Simulation summary

| crystal | space group | system | functional | remark | result | experiment |
|---|---|---|---|---|---|---|
| ordered In0.25Al0.75N | P3m1 | - | r2SCAN | - | formation energy -1.2 eV/atom | - |
| Ni1 Pt1 Ru2 | P3m1 | - | PET-OMat-S (machine-learned potential) | - | elastic stiffness constant C44 70.03 GPa; polycrystalline Poisson's ratio ν (Hill average) 0.327; v_L (polycrystal) 5.229 km/s; polycrystalline transverse sound velocity 2.654 km/s; Debye temperature from elastic constants 370.6 K | - |
| C1 Si1 Ti2 | P21/m | (100) surface, 9.3 Å thin film | PBE | - | average nearest-neighbor distance 2.208 angstrom; z_max − z_min of the slab's atomic positions 7.563 angstrom; shortest nearest-neighbor distance 2.067 angstrom | - |
| CuAl2-type Ta2Ni | I4/mcm | (101) surface, 3.8 Å film | r2SCAN | - | calculated electronic band gap 0.0 eV | bulk Ta2Ni (C16, I4/mcm): band gap = 0 eV (a metal, no gap) |
| Ge3 Si2 Sn1 | I-4m2 | neutral Sn-on-Ge antisite defect (next to 2 Si and 2 Sn), +1% biaxial strain in the (001) plane, 54-atom supercell | HSE06 | - | calculated largest gap near E_F 0.796 eV; calculated energy separation between the highest filled and lowest empty states 0.796 eV | - |
| H3 Na1 Zn1 | Pm-3m | - | PET-OMat-S (machine-learned potential) | - | V/N 10 Å^3/atom | - |
| ordered PtGe0.5Si0.5 | Pmc21 | (010) surface, 6.1 Å thin film | PBE | - | surface formation energy 1.6 J m-2 | - |
| Mo2 Ta1 W3 | Amm2 | - | r2SCAN | - | density of electronic states g(E) within roughly 0.4 eV on either side of the Fermi level 0.419 states/eV per atom; alloy formation enthalpy from the Fmmm parent compounds W2Mo and Ta2Mo -50.28 meV per atom | - |
| C1 Ge5 Si5 Sn1 | Cm | - | PBE | - | V/N 21 Å^3/atom | - |
| As2 Fe2 Sr1 | I4/mmm | - | LDA | doubtful | density of electronic states g(E) within roughly 0.4 eV on either side of the Fermi level 0.783 states/eV per atom | - |
| Cu1 I1 In1 P1 | R3m | (11-20) surface, 6.2 Å thin film | LDA | - | CBM depth below vacuum 4.5 eV | - |
| Sb2Te3 | R-3m | neutral Te vacancy (6-fold site), 35-atom cell, Te-rich | PBE+D3(BJ) | - | energy of formation 2.0 eV | - |